Compound & Space group & Case & Theory & Remark & Specific surface energy [J/m²] \\
\hline
CsCl-type VRu(1 1 0) surface & - & - & DFT (r2SCAN) & - & 2.61 \\
potassium bismuth oxide KBiO$_3$ & Fd$\bar{3}$m & (3 1 1) surface & DFT (r2SCAN) & may be polar & 0.80 \\
ScB$_3$C$_3$(01$\bar{1}$8) surface & R$\bar{3}$c & - & DFT (r2SCAN) & - & 1.68 \\
aluminum protactinium tantalum nitride AlPa$_2$TaN$_6$ & P2$_1$/c & (1 1 $\bar{2}$) surface & DFT (r2SCAN) & - & 1.55 \\
L12 Ni$_3$Ge(2 2 1) surface & Pm$\bar{3}$m & - & r2SCAN+rVV10 & - & 2.39 \\
CuNi$_2$(PO$_4$)$_2$(1 0 $\bar{2}$) surface & P2$_1$/c & - & r2SCAN+U+rVV10 & - & 1.21 \\
Tm3GaO6 & Cmc21 & (110) surface & DFT (r2SCAN) & - & 1.18 \\
intermetallic Nb$_3$WIr$_2$Pt$_6$(0 0 1) surface & Pmm2 & - & DFT (r2SCAN) & - & 2.36 \\
barium gallium niobium oxide Ba$_2$GaNbO$_6$ & P$\bar{3}$m1 & (11$\bar{2}$0) surface & DFT (r2SCAN) & may be polar & 1.99 \\
cadmium indium chloride CdInCl$_3$ & Pnma & (0 0 1) surface & r2SCAN+rVV10 & perhaps lowered by a distortion & 0.42 \\
C$_{12}$As$_4$N$_{12}$BrF$_{31}$(1 0 1) surface & P1 & - & r2SCAN+rVV10 & - & 0.12 \\
Ta$_6$CN$_2$(0001) surface & P$\bar{3}$1m & - & DFT-PBEsol & - & 3.14 \\
calcium aluminum phosphide Ca$_3$AlP$_3$ & Pnma & (1 0 1) surface & DFT (r2SCAN) & - & 0.77 \\
RaTaO3 & Pm-3m & (310) surface & DFT (r2SCAN) & - & 1.17 \\
SrNd2Os3Si9 & Fmm2 & (301) surface & DFT (r2SCAN) & - & 1.45 \\
mercury beryllium telluride HgBe$_3$Te$_4$ & P6$_3$mc & (10$\bar{1}$0) surface & DFT (r2SCAN) & - & 0.26 \\